DFT results

- low-density a-InGaZnO4 model with ρ = 5.24 g·cm⁻³, O atom (neighbours Zn at 1.97 Å (which has 4 O), In at 2.07 Å (5 O), In at 2.21 Å (6 O); 2.57 Å from the defect) at interstitial H (charge 0; as H on metal; nearest metals Zn at 1.7 Å, Zn at 1.8 Å, In at 3.0 Å, Zn at 3.1 Å and Ga at 3.5 Å): HSE06 on r²SCAN geometries (remark: a learned potential made the glass; the structure isn't a minimum in HSE06; this form is never the stable one in HSE06) integrated s spin density within the atom's PAW sphere 0.003 electrons, l = 1 projected spin population in the atom's PAW augmentation sphere 0.061 electrons